Computed values

Within PW6B95-D3(BJ)//ωB97X-D3(BJ), an intermediate of the gas-phase ligand exchange Cu(hfac)(vtms) + BH3 → CuH(vtms) + BH2OC(CF3)(CHC(CF3)(O)) (singlet, with both the old and the new bonds; hfac: hexafluoroacetylacetonate, vtms: vinyltrimethylsilane, SiC5H12) (remark: not checked against measurements) is found to have a 298 K enthalpy referenced to the isolated reactants of -89.2 kJ/mol.
the product complex for the gas-phase protonolysis reaction TiH₂Cl₂ + H₂ → TiH₃Cl + HCl (singlet) was studied in ωB97M-V//ωB97X-D3(BJ) (remark: not checked against measurements), where its 298 K enthalpy referenced to the isolated reactants equals 166.0 kJ/mol.
the reactant complex of the gas-phase protolysis MoCp2Cl2 + HCl → MoCpCl3 + CpH (singlet) was studied in r2SCAN-D4//ωB97X-D3(BJ) (remark: not checked against measurements), where its 298 K enthalpy referenced to the isolated reactants equals -43.6 kJ/mol.
an oxidative-addition intermediate in the homogeneous gas reaction between CuI and CH₄ that produces CuH(CH₃)I (singlet, with both the old and the new bonds) was studied in PW6B95-D3(BJ)//ωB97X-D3(BJ) (remark: not checked against measurements), where its 298 K enthalpy referenced to the isolated reactants equals -51.0 kJ/mol.